SiMe3(NMe2) adsorbed on hydroxylated monoclinic ZrO2(001), with 7.5 bridging OH per nm² (coverage 0.93 per nm², intact) was studied in r2SCAN+rVV10, where its shortest bond from adsorbate H to surface Zr equals 2.73 Å, its shortest hydrogen bond (O-H···N, from the surface's H to the acceptor) equals 1.69 Å, its largest change in Si-N bond length on adsorption equals 0.029 Å and its largest change in C-N bond length on adsorption equals 0.014 Å.